1. CuInP₂S₆-type monolayer of AgScP₂S₆, nonpolar reference, fully relaxed: DFT-LDA (remark: not checked against measurements; it has no polar well) energy relative to the polar form 0.0 meV per 10-atom cell
2. CuInP₂S₆-type monolayer of AgBiP₂Se₆, with no polar displacement, on the polar form's lattice: DFT-LDA (remark: not checked against measurements) energy relative to the polar form 70.06 meV per 10-atom cell
3. CuInP₂S₆-type monolayer of CuInP₂Se₆, at +4% biaxial strain, in a form with the mobile ion in the middle plane, moved towards the other metal, on the polar form's lattice: r²SCAN (remark: not checked against measurements) energy relative to the polar form 147.25 meV per 10-atom cell
4. CuInP₂S₆-type monolayer of AgAlP₂Se₆, nonpolar reference, fully relaxed: r2SCAN+rVV10 (remark: not checked against measurements; it has no polar well) energy relative to the polar form 0.0 meV per 10-atom cell